Computed values

crystal, space group, case, method, remark, workfunction [eV], lab value
Ga2NAs(110) surface, #12, t_film = 6.8 Å, DFT-PBEsol, -, 4.4, -
marcasite-type RuP2, Pnnm, "(100) surface, 12.8 Å film", PBE+D2, -, 4.9, -
cupric oxide(101) surface, #131, t_film = 7.7 Å, DFT-PBE, -, 5.4, "CuO (C2/c): work function 5.34 eV (photoelectric threshold of semiconductor, surface possibly not fully clean)"
NiCuAl2(110) surface, #123, t_film = 8.2 Å, DFT-PBEsol, -, 4.8, -
Sn4Te3S3Se2, -, atomically thin sheet, DFT-PBEsol, doubtful, 5.0, -
L12 ScIn3, Pm-3m, "(111) surface, 10.3 Å film", DFT (r2SCAN), -, 4.2, -
TaTe2, P63/mmc, "sheet, 4 layers", PBE+D3(BJ), doubtful, 5.0, -
C54 TiGe2, Fddd, "(001) surface, 10.9 Å film", DFT (r2SCAN), -, 4.2, -
NaCuO2, C2/m, "(010) surface, 5.5 Å film", DFT-PBE, -, 5.5, -
copper disulfide(001) surface, #205, t_film = 8.6 Å, r2SCAN+rVV10, -, 5.3, -
SrAs, P-62m, "(10-10) surface, 21.4 Å film", DFT-PBEsol, -, 2.7, -
tetragonal BaNi2As2, I4/mmm, "(101) surface, 11.6 Å film", DFT-PBEsol, -, 4.2, -
HfCr2, P63/mmc, "(10-10) surface, 8.6 Å film", r2SCAN+rVV10, -, 3.8, -
CoNi2Si6(100) surface, #139, t_film = 3.8 Å, DFT (r2SCAN), -, 4.5, -
HfTa2C3(001) surface, #139, t_film = 6.7 Å, vdW-DF-cx, -, 3.7, -
RuRhAl2(110) surface, #123, t_film = 6.3 Å, PW91, -, 4.8, -